When LaPu2O6 [Immm, No. 71] is calculated with r2SCAN meta-GGA, the density is 9.88 g/cm³, the energy above competing phases is 43 meV/atom, the cohesive energy is 6.51 eV/atom and the states at Fermi level is 0.07 per eV per atom. We ran r2SCAN meta-GGA on ScTaC [P-3m1, No. 164] and found that its density is 8.55 g/cm³, its energy above competing phases is 4 meV/atom, its cohesive energy is 7.17 eV/atom and its states at Fermi level is 0.36 per eV per atom. When NdFeRu [Imma, No. 74] is calculated with r2SCAN meta-GGA, the density is 9.19 g/cm³, the energy above competing phases is 50 meV/atom and the states at Fermi level is 0.73 per eV per atom. We ran r2SCAN meta-GGA on B2 CoGa [Pm-3m, No. 221] and found that its density is 9.17 g/cm³, its energy above competing phases is -10 meV/atom, its cohesive energy is 3.97 eV/atom and its states at Fermi level is 0.31 per eV per atom. We ran r2SCAN+U on Fe9Ti3O16 [P-1, No. 2] and found that its density is 4.84 g/cm³ and its energy above competing phases is 10 meV/atom. When CaNi4As3 [P4/mmm, No. 123] is calculated with r2SCAN meta-GGA, the density is 6.85 g/cm³, the energy above competing phases is 48 meV/atom, the cohesive energy is 4.18 eV/atom and the states at Fermi level is 0.70 per eV per atom. When LaNiO2(O2) [P21/c] is calculated with r2SCAN meta-GGA, the density is 6.06 g/cm³, the energy above competing phases is 136 meV/atom and the cohesive energy is 5.27 eV/atom. When SrPt4Ge2 [P4_2/mnm, No. 136] is calculated with r2SCAN meta-GGA, the density is 13.54 g/cm³, the energy above competing phases is 23 meV/atom, the cohesive energy is 5.31 eV/atom and the states at Fermi level is 0.41 per eV per atom. We ran r2SCAN+U on Na3Fe(BO3)2 [P2_1/c, No. 14] and found that its density is 3.12 g/cm³ and its energy above competing phases is 22 meV/atom. We ran r2SCAN meta-GGA on Sr2BiIrO6 [C2/m] and found that its density is 7.79 g/cm³, its energy above competing phases is 52 meV/atom, its cohesive energy is 4.90 eV/atom and its states at Fermi level is 0.17 per eV per atom. When Ag2I3Cl [P-1, No. 2] is calculated with r2SCAN+rVV10, the density is 5.68 g/cm³ and the cohesive energy is 2.29 eV/atom. When Sn5S6 [C2/m, No. 12] is calculated with r2SCAN meta-GGA, the density is 4.43 g/cm³, the energy above competing phases is 64 meV/atom and the cohesive energy is 3.52 eV/atom. We ran rev-vdW-DF2 on Ag2I3Br [P-1, No. 2] and found that its density is 6.00 g/cm³ and its energy above competing phases is 15 meV/atom. We ran r2SCAN meta-GGA on RbNaZn3O4 [Cm, No. 8] and found that its density is 4.97 g/cm³, its energy above competing phases is 8 meV/atom and its cohesive energy is 3.53 eV/atom. We ran r2SCAN meta-GGA on B2 NiAl [Pm-3m] and found that its density is 6.06 g/cm³, its energy above competing phases is -57 meV/atom, its cohesive energy is 4.80 eV/atom and its states at Fermi level is 0.39 per eV per atom. In the lab, NiAl (Pm-3m) shows a density of 5.86 g/cm³. When NbVO4 [Pbcn] is calculated with r2SCAN meta-GGA, the density is 5.36 g/cm³, the energy above competing phases is 9 meV/atom and the cohesive energy is 6.55 eV/atom.